We ran HSE06 hybrid DFT on MgSc2GaZrN5 (P3m1, trigonal) and found that its calculated smallest direct band-gap energy Eg,dir is 2.65 eV and its calculated energy gap including spin-orbit interaction is 1.82 eV. When ZnGa2HfS6 (P-3m1) is calculated with r2SCAN+rVV10, the heat of formation is -1.11 eV/atom.